Calculated properties

Compound & Symmetry & Case & Functional & Softest optical mode frequency at q = 0 (negative if unstable) [cm⁻¹] \\
\hline
Mg₃Hg₂SSe₄ & #160 & - & GGA-PBEsol & 19.37 \\
LaPdPt₄ & #65 & on the lattice of LaPdNi4 & MACE-MPA-0 (machine-learned potential) & -77.41 \\